DFT results

1. LuO3 (Cmcm), -2% biaxial strain in the (001) plane: HSE06 density of electronic states g(E) within roughly 0.2 eV on either side of the Fermi level 0.341 states/eV per atom, E_strain 5.176 meV/atom, mean in-plane stress (negative in compression) -3.619 GPa
2. SnPdMg₄ (I422), at the lattice parameters of Mg₄PdAl: HSE06 density of electronic states g(E) within roughly 0.2 eV on either side of the Fermi level 0.347 states/eV per atom
3. Co₂Ru₃W (P6̄m2): r2SCAN density of electronic states g(E) within roughly 0.2 eV on either side of the Fermi level 1.020 states/eV per atom, spin polarisation near the Fermi level -1.54 %, largest local spin magnetic moment μ_spin 1.777 μ_B
4. eta-Sn₄Au (Ccce), uniaxial [001] strain of +1.6%, laterally clamped: PBEsol density of electronic states g(E) within roughly 0.2 eV on either side of the Fermi level 0.456 states/eV per atom, E_strain 1.767 meV/atom, uniaxial stress (tension positive) 1.439 GPa
5. Al₂Ag₃Cu₃ (P6̄2m): LDA density of electronic states g(E) within roughly 0.2 eV on either side of the Fermi level 0.229 states/eV per atom
6. NiCoHfSi₃ (R3m), P = 4 GPa: HSE06 density of electronic states g(E) within roughly 0.2 eV on either side of the Fermi level 0.256 states/eV per atom
7. VWCSi (Pmm2): r2SCAN+SOC density of electronic states g(E) within roughly 0.2 eV on either side of the Fermi level 0.537 states/eV per atom, Fermi velocity averaged over the Fermi surface 2.819 10⁵ m/s
8. Au₂LaGeSi (I4mm): r2SCAN density of electronic states g(E) within roughly 0.2 eV on either side of the Fermi level 0.268 states/eV per atom
9. Cd₂OTe (I4̄2d), (001) in-plane biaxial strain of -1.5%: LDA density of electronic states g(E) within roughly 0.2 eV on either side of the Fermi level 0.125 states/eV per atom
10. ZnBe₅ (F4̄3m): OFR2 density of electronic states g(E) within roughly 0.2 eV on either side of the Fermi level 0.114 states/eV per atom
11. TiWSi₂C₄ (P3m1): BLYP (remark: doubtful: the average over energy may be far from the value at the Fermi level itself, and can even change the other way) density of electronic states g(E) within roughly 0.2 eV on either side of the Fermi level 0.321 states/eV per atom
12. PtZrHfSe₆ (P3m1), (0001) in-plane biaxial strain of -0.5%: LDA density of electronic states g(E) within roughly 0.2 eV on either side of the Fermi level 0.166 states/eV per atom, E_strain 0.598 meV/atom, mean in-plane stress (negative in compression) -0.805 GPa